Simulation summary

Task: estimate the LAK on r²SCAN geometries result for an O atom (bonded to 1 In and 2 Zn; 2.80 Å from the defect) at interstitial H (charge -1; as H on metal; nearest metals Zn at 1.8 Å, Zn at 1.9 Å, In at 2.1 Å, Zn at 2.9 Å and Zn at 3.0 Å) in a-InZnO (In:Zn = 1:3) (remark: such values missed their lab check; a learned potential made the glass; usually not the lowest form at this charge).
Answer: quadrupole coupling C_Q of ¹⁷O 3.85 MHz